First-principles data

Formula & Space group & Method & ε_2^inter(0.5 eV) & ε_2^inter(0.75 eV) & ε_2^inter(1 eV) & ε_2^inter(1.25 eV) & ε_2^inter(1.5 eV) & ε_2^inter(2 eV) \\
\hline
SrCa3Ag4 & No. 123 & r2SCAN & 11 & 3.8 & 3.3 & 4.3 & 6.1 & 10 \\
Sc2Ir2Zn & Immm & r2SCAN & 37 & 50 & 31 & 21 & 17 & 15 \\